gaseous RhOF2, name: difluorooxorhodium; ωB97X-D3(BJ); E_ZPE: 0.180 eV
elemental silicon, Ta_Si center, defect charge +1, Ta in a relaxed off-site position, scattering by free carriers excluded; PBEsol (partly with r²SCAN force constants) + T-matrix and Boltzmann transport (remark: the same calculation in r2SCAN missed its lab check on dopants that give free carriers; rough, as it's largely extrapolated to long waves; from a small supercell, whose images affect the defect strongly); κ_L at 300 K with 1 × 10²¹ defects/cm³: 12.4 W/m·K
adsorbed CH3NC(CH3)NC on Cu(111); r²SCAN+rVV10//rev-vdW-DF2 (remark: the same calculation in rev-vdW-DF2 missed its lab check); ΔE_f (vs. CH4(g), NH3(g), H2(g)): 6.17 eV
Si_1 on Mo(110); RPBE (remark: the same calculation in r2SCAN+rVV10 missed its lab check on barriers); E_a for hopping along the fast-diffusion direction: 0.698 eV